crystal, symmetry, theory, remark, result
orthorhombic Cs₃FrI₄, Cmmm, PBEsol, -, G_VRH 4.36 GPa; VRH-averaged elastic modulus E 11.43 GPa; isotropic Poisson ratio (VRH) 0.310; longitudinal sound speed in the polycrystalline material 1.954 km/s; isotropic aggregate VS 1.026 km/s
triclinic GaAlIn₄As₄Sb₂, P1, PBEsol, doubtful: it relaxed to a cell whose proportions differ from the given one's by over 8%, G_VRH 27.26 GPa; VRH-averaged elastic modulus E 70.03 GPa; maximum phonon frequency at Γ (simulation cell) 332.2 cm⁻¹; mixing energy relative to In₂AlAs₂Sb and In₂GaAs₂Sb in the Cm structure 0.399 meV/atom; isotropic Poisson ratio (VRH) 0.285; HV (empirical estimate) 4.116 GPa
tetragonal GaRuSr₂N, P4/mmm, SevenNet-l3i5 (machine-learned potential), -, G_VRH 20.72 GPa; VRH-averaged elastic modulus E 54.39 GPa; C11 76.32 GPa; C12 11.54 GPa; C13 29.26 GPa; C33 192.4 GPa
orthorhombic Zr₈Se₃S, Imm2, PET-MAD-S 1.6 (machine-learned potential), -, G_VRH 41.57 GPa; VRH-averaged elastic modulus E 109.8 GPa; maximum phonon frequency at Γ (simulation cell) 275.1 cm⁻¹; mixing energy relative to Zr₂S and Zr₂Se in the P63/mmc structure 6.979 meV/atom; isotropic Poisson ratio (VRH) 0.321; longitudinal sound speed in the polycrystalline material 4.971 km/s
hexagonal In₃PAs₂, P6₃mc, PBEsol, -, G_VRH 26.95 GPa; VRH-averaged elastic modulus E 70.02 GPa; C11 96.96 GPa; C12 43.98 GPa; C13 31.75 GPa; C33 113.7 GPa
monoclinic Al₂SeS, P2/m, PBEsol, -, G_VRH 13.94 GPa; VRH-averaged elastic modulus E 36.21 GPa; isotropic Poisson ratio (VRH) 0.299; longitudinal sound speed in the polycrystalline material 4.167 km/s; isotropic aggregate VS 2.231 km/s
tetragonal Zn₄BeSe₅, I-4, MACE-MPA-0 (machine-learned potential), -, G_VRH 29.56 GPa; VRH-averaged elastic modulus E 76.45 GPa; C11 94.65 GPa; C12 41.30 GPa; C13 49.25 GPa; C33 85.75 GPa
orthorhombic AuSrSi, Pmma, PET-OMAD-S (machine-learned potential), -, G_VRH 28.36 GPa; VRH-averaged elastic modulus E 73.80 GPa; isotropic Poisson ratio (VRH) 0.301; longitudinal sound speed in the polycrystalline material 3.695 km/s; isotropic aggregate VS 1.971 km/s; ΘD (elastic) 228.2 K
tetragonal K₂RbOCl, P4/mbm, SevenNet-l3i5 (machine-learned potential), -, G_VRH 10.91 GPa; VRH-averaged elastic modulus E 26.94 GPa; C11 29.92 GPa; C12 9.46 GPa; C13 8.27 GPa; C33 41.34 GPa
TiRhAs, F-43m, PET-OMAD-S (machine-learned potential), -, G_VRH 56.09 GPa; VRH-averaged elastic modulus E 152.0 GPa; C11 225.7 GPa; C12 149.0 GPa; C44 72.38 GPa; isotropic Poisson ratio (VRH) 0.355
tetragonal Au₂Mg₂Ca, I4/mmm, PET-MAD-S 1.6 (machine-learned potential), -, G_VRH 17.77 GPa; VRH-averaged elastic modulus E 48.64 GPa; C11 71.84 GPa; C12 50.29 GPa; C13 55.02 GPa; C33 102.6 GPa
tetragonal TiSiO₄, I-4m2, rigid-ion Morse (force field), -, G_VRH 89.11 GPa; VRH-averaged elastic modulus E 236.1 GPa; C11 341.0 GPa; C12 209.0 GPa; C13 183.8 GPa; C33 239.5 GPa
tetragonal ZnBeGe₂N₄, I-4, PET-OMat-S (machine-learned potential), -, G_VRH 114.4 GPa; VRH-averaged elastic modulus E 281.1 GPa; C11 271.0 GPa; C12 116.4 GPa; C13 126.1 GPa; C33 276.5 GPa
cubic Ir₆MoV, Fm-3m, PET-OMAD-S (machine-learned potential), -, G_VRH 218.4 GPa; VRH-averaged elastic modulus E 539.9 GPa; maximum phonon frequency at Γ (simulation cell) 201.4 cm⁻¹; mixing energy relative to VIr₃ and MoIr₃ in the Pm-3m structure -4.272 meV/atom; isotropic Poisson ratio (VRH) 0.236; longitudinal sound speed in the polycrystalline material 5.715 km/s
rhombohedral Zr₂Mg₃, R-3m, SevenNet-l3i5 (machine-learned potential), -, G_VRH 14.85 GPa; VRH-averaged elastic modulus E 40.22 GPa; C11 63.73 GPa; C12 41.95 GPa; C13 25.38 GPa; C33 102.1 GPa
tetragonal Zn₂Cd₃SeTe₄, I-4m2, Stillinger-Weber (force field), -, G_VRH 22.55 GPa; VRH-averaged elastic modulus E 58.91 GPa; C11 81.42 GPa; C12 30.42 GPa; C13 39.56 GPa; C33 74.10 GPa